r2SCAN run on Li3In(PO4)2 (C2/m) finished: hole mass (along b) = 1.3 m_e, hole mass (at 4° from the normal to the ab plane) = 2.6 m_e, hole mass (at 4° from a) = 6.3 m_e